At the PBE0-D3(BJ)//ωB97X-D3(BJ) level, the gas-phase ion-pair formation e⁻ + ZrCl3(acac) → ZrCl3⁺ + acac⁻ + e⁻ (acac: acetylacetonato) (remark: not checked against measurements) shows a thermodynamic energy threshold E_thr at 0 K of 10.19 eV.
According to CCSD(T)//ωB97X-D3(BJ), the dipolar dissociation (DD) channel e⁻ + PH2Br → H⁻ + [PHBr]⁺ + e⁻ (gas phase) (remark: not checked against measurements) has a thermodynamic energy threshold E_thr at 0 K of 11.43 eV.
At the B2GP-PLYP-D3(BJ)//ωB97X-D3(BJ) level, the gas-phase dissociative ionization e⁻ + WOCl4(NHMe2) → WCl4(NHMe2)⁺ + O + 2 e⁻ (remark: not checked against measurements) shows a thermodynamic energy threshold E_thr at 0 K of 13.38 eV.
According to r2SCAN-D4//ωB97X-D3(BJ), the CrOCl⁺ + Cl + 2e⁻ channel in electron ionization of gaseous CrOCl2 (remark: not checked against measurements; a ground state's spin is unsure) has a thermodynamic energy threshold E_thr at 0 K of 13.01 eV.
According to PBE0-D3(BJ)//ωB97X-D3(BJ), the MoBr4⁺ + Br + 2e⁻ channel in electron ionization of gaseous MoBr5 (remark: not checked against measurements) has a thermodynamic energy threshold E_thr at 0 K of 9.67 eV.
According to CCSD(T)//ωB97X-D3(BJ), the gas-phase dissociative electron attachment e⁻ + PhNO2 → Ph⁻ + NO2 (parent molecule: nitrobenzene) (remark: not checked against measurements) has a thermodynamic energy threshold E_thr at 0 K of 2.03 eV.
According to ωB97M-V//ωB97X-D3(BJ), the gas-phase dissociative electron attachment e⁻ + MnOBr2 → MnBr2⁻ + O (remark: not checked against measurements; unsure, as CCSD(T) disagrees) has a thermodynamic energy threshold E_thr at 0 K of 0.41 eV.
According to CCSD(T)//ωB97X-D3(BJ), the gas-phase dissociative ionization e⁻ + GeH2MeCl → GeH2Me⁺ + Cl + 2 e⁻ (remark: not checked against measurements) has a thermodynamic energy threshold E_thr at 0 K of 11.56 eV.
At the ωB97M-V//ωB97X-D3(BJ) level, the gas-phase dissociative ionization e⁻ + Mo(NtBu)2H → Mo(NtBu)2⁺ + H + 2 e⁻ (remark: not checked against measurements) shows a thermodynamic energy threshold E_thr at 0 K of 9.39 eV.
At the CCSD(T)//ωB97X-D3(BJ) level, the gas-phase dissociative ionization e⁻ + SiF(NH2) → SiF + NH2⁺ + 2 e⁻ (remark: not checked against measurements) shows a thermodynamic energy threshold E_thr at 0 K of 15.75 eV.
At the CCSD(T)//ωB97X-D3(BJ) level, the dipolar dissociation (DD) channel e⁻ + BF2(OH) → F⁻ + [BF(OH)]⁺ + e⁻ (gas phase) (remark: not checked against measurements) shows a thermodynamic energy threshold E_thr at 0 K of 11.55 eV.
At the ωB97M-V//ωB97X-D3(BJ) level, the gas-phase dissociative ionization e⁻ + MoO2MeCl → MoO2Me⁺ + Cl + 2 e⁻ (remark: not checked against measurements) shows a thermodynamic energy threshold E_thr at 0 K of 13.10 eV.